monoclinic HfSe$_8$Ta$_2$Zr [C2/m], two-dimensional crystal, 2 layers | rVV10 | DOS within ~0.2 eV of E$_F$ 0.403 states/eV per atom
Mg3IrCu2 [P-3m1], (10-10) surface, 11.4 Å film | SevenNet-l3i5 (machine-learned potential) | surface formation energy 1.30 J m⁻²
cubic Al$_8$Fe$_3$RuTi$_4$ [P$\bar{4}$3m] | r²SCAN | volume per atom 13.6 A^3/atom
PrCoGe [P4/nmm], (100) surface, 4.1 Å film | PBEsol | DOS within ~0.2 eV of E$_F$ 2.621 states/eV per atom | largest on-site spin moment 1.952 μ_B
monoclinic CrF$_4$Na$_2$ (010) surface [P2$_1$/c], 9.4 Å film | HSE06 | magnetization M 0.57 μB per atom
hexagonal CGeV$_2$ [P6$_3$/mmc] | r²SCAN+D3(BJ)-ATM | volume per atom 11.6 A^3/atom
tetragonal Au$_2$BaO$_2$ [I4$_1$/amd], neutral vacant Au site (Va$_{Au}$), 30-atom cell | r²SCAN | calculated widest DOS gap near the Fermi level E$_F$ 2.443 eV | calculated energy gap between occupied and unoccupied states 0.000 eV
tetragonal AgGaSc$_2$ [P4/mmm] | PBEsol | min. optical phonon freq. at Γ (imag. as negative) 107.6 cm^-1
TaCrAlC [P-6m2], (11-20) surface, 6.0 Å film | HSE06 | work function φ 3.82 eV
Mo2Se3Te, neutral Se-on-Te antisite in a sheet, 36-atom cell, from the pure elements | PBEsol | formation energy E$_f$ -0.74 eV
trigonal Fe$_2$Ga$_3$ (0001) surface [P$\bar{3}$m1], 14.6 Å film | PBEsol | calculated bandgap 0.00 eV
Sb3Se2 [R-3m], neutral Sb vacancy (3-fold site), 35-atom cell | optB88-vdW | DOS within ~0.4 eV of E$_F$ 0.425 states/eV per atom
TaRhAl2 [P4/mmm], (110) surface, 16.5 Å film | HSE06 | DOS within ~0.2 eV of E$_F$ 0.323 states/eV per atom
rhombohedral AgAlCu$_2$Sc$_4$ [R$\bar{3}$m], neutral vacant Sc site (Va$_{Sc}$) (8-fold site), 32-atom cell | r²SCAN | DOS within ~0.4 eV of E$_F$ 0.705 states/eV per atom
tetragonal AsIn$_4$N$_2$P [P$\bar{4}$2m], neutral vacant In site (Va$_{In}$), 32-atom cell, from the pure elements | PET-OMAD-S+D3(BJ) (machine-learned potential) | formation energy E$_f$ 2.93 eV
monoclinic GaNb$_5$Sb$_2$ [C2/c], Cd substituting for Ga (Cd$_{Ga}$), 1 in 4 | r²SCAN | DOS within ~0.4 eV of E$_F$ 0.537 states/eV per atom
rhombohedral OTl$_2$ [R$\bar{3}$m], two-dimensional crystal, 4 layers | r²SCAN+rVV10 (remark: doubtful) | harmonic mean of the directional hole effective masses 0.316 m_e
tetragonal C$_4$Hf$_3$Zr (110) surface [P4/mmm], 9.2 Å film | r²SCAN | avg. NN distance r$_{NN}$ 2.276 Å | film thickness t from the outermost nuclear positions 7.008 Å | minimum distance between any two atoms 2.223 Å
monoclinic Cl$_4$GaOTa [C2], two-dimensional crystal, 3 layers | HISS+SOC | calculated bandgap 3.04 eV
tetragonal Ag$_2$NbPd$_9$ [P4/mmm], In substituting for Pd (In$_{Pd}$) (site 1 of 4), 1 in 18 | r²SCAN | substitution energy 0.41 eV
tetragonal Ca$_2$Ga$_2$Sr (100) surface [I4/mmm], 7.3 Å film | HSEsol | calculated bandgap 0.00 eV
hexagonal As$_2$CuZr$_6$ (10$\bar{1}$0) surface [P$\bar{6}$2m], 6.4 Å film | HSE06 (remark: doubtful: it includes the strain energy of another functional's geometry) | surface formation energy 1.83 J m⁻²
monoclinic BrRhTe [C2/m], two-dimensional crystal, 1 layer | PBEsol+DMFT | largest lasting magnetic moment of any d shell in the paramagnetic regime 0.024 μ_B | maximum instantaneous local moment of a d shell 1.134 μ_B
tetragonal Br$_4$HK$_5$ [I4/mmm] | PBEsol | bulk modulus K 15 GPa
La2Pd6Al [P-3m1], (10-10) surface, 5.0 Å film | r²SCAN | avg. NN distance r$_{NN}$ 2.553 Å | film thickness t from the outermost nuclear positions 2.742 Å | minimum distance between any two atoms 2.415 Å
rhombohedral Pb$_5$S$_3$Te$_2$ (010) surface [R$\bar{3}$m], 6.5 Å film | r²SCAN | avg. NN distance r$_{NN}$ 2.836 Å | film thickness t from the outermost nuclear positions 4.634 Å | minimum distance between any two atoms 2.590 Å
orthorhombic BeS$_2$Zn (010) surface [Pmn2$_1$], 7.2 Å film | HSE12s | calculated smallest valence-to-conduction band gap at the same k-point 4.162 eV
trigonal O$_{15}$Sr$_5$Ta$_4$ [P$\bar{3}$m1] | HSE06 | a-axis lattice constant 5.662 Å | c 11.56 Å | calculated density 7.252 g cm⁻³ | avg. NN distance r$_{NN}$ 2.053 Å | average distance from Ta to its 3 nearest neighbors 1.895 Å; vs expt.: a = 5.67, c = 11.42 Å (Ba5Ta4O15 type)
tetragonal Ba$_2$FO$_3$Y [P4/nmm], Ca substituting for Ba (Ca$_{Ba}$) (5-fold site), 1 in 8 | r²SCAN+rVV10 | calculated widest DOS gap near the Fermi level E$_F$ 3.688 eV | calculated energy gap between occupied and unoccupied states 3.688 eV
tetragonal Ag$_2$Ca$_3$Pd [P4/mmm], neutral vacant Ag site (Va$_{Ag}$), 24-atom cell, from the pure elements | r²SCAN | formation energy E$_f$ 0.70 eV
rhombohedral La$_3$O$_6$Y [R$\bar{3}$], N substituting for O (N$_{O}$) (site 1 of 2), 1 in 24 | r²SCAN | total spin magnetic moment of the cell 1 μ_B | largest on-site spin moment 0.751 μ_B
tetragonal InLa$_4$Te$_3$ [I4/mmm], Ga substituting for In (Ga$_{In}$), 1 in 4 | rev-vdW-DF2 (remark: doubtful: it includes the strain energy of another functional's geometry) | substitution energy -0.26 eV